Computed values

Mo(C6H6)2* → Mo(C6H6)* + C6H6* on NH-precovered Mo(321) (10.8 NH/nm²) (1.67 nm² of surface per periodic cell) was studied in rev-vdW-DF2 (remark: this method missed its lab check on clean surfaces' barriers; an adsorbed state may be short-lived; it may split as it lands; a lower path may have been missed), where its Ea from the adsorbed reactant equals 1.11 eV.
Within RPBE//rev-vdW-DF2, the reaction Ir(acac)3* → Ir(CH3C(O)CC(CH3)O)(acac)2* + H* on Ir(211) precovered with 2.2 B per nm² (1.82 nm² cell, acac: acetylacetonate) is found to have an Ea from the adsorbed reactant of 1.07 eV and a transition-state level on the energy profile, with the gas-phase reactant as zero of 1.02 eV.
Within rev-vdW-DF2, the reaction Rh(C2H4)2(Cp)* → Rh(C2H4)(Cp)* + C2H4* on Rh(111) precovered with 7.6 CO per nm² (1.57 nm² of surface per periodic cell) (remark: this method missed its lab check on clean surfaces' barriers) is found to have an Ea from the adsorbed reactant of 2.27 eV and a ΔETS relative to the clean surface (gas-phase reference for both) of -0.06 eV.
the HCOOH* → HCOO* + H* step on the (10-15) facet of Ru precovered with 2.2 TMM per nm² (1.35 nm² cell, tmm: trimethylenemethane) was studied in optB88-vdW//rev-vdW-DF2 (remark: the same calculation in rev-vdW-DF2 missed its lab check on clean surfaces' barriers; the layer rearranges into a lower form than its reference; an adsorbed state may be short-lived; the layer has a lower arrangement that the search missed; the barrier may be too high, as the path starts above the reactants' lowest state; counts from the reactant's rearranged layer; the top may be too high, as its layer is in a higher form than the reactant's; the search may have missed a lower arrangement of the layer), where its Ea from the adsorbed reactant equals 0.64 eV.
the reaction CH3N(CH)CH3* → N(CH3)2* + CH* on Al/Cu-terminated θ-CuAl2(101) was studied in rev-vdW-DF2 (remark: this method missed its lab check), where its Ea from the adsorbed reactant equals 0.91 eV.